Calculated properties

formula & symmetry & case & functional & remark & E$_b$ (positive if bound) [eV] \\
\hline
Mo & Im$\bar{3}$m, cubic & interstitial O paired with Ta substituting for Mo, 108-site cell, d$_{pair}$ = 2.12 Å, 2 host neighbors in common, CN(O–Mo) = 3 & RPBE on rescaled r²SCAN geometries & not checked against measurements & 0.267 \\
Ru & P6$_3$/mmc, hexagonal & interstitial C paired with Ta substituting for Ru, 96-site cell, d$_{pair}$ = 2.12 Å, 4 host neighbors in common, CN(C–Ru) = 5 & PBEsol on rescaled r²SCAN geometries & not checked against measurements & 0.231 \\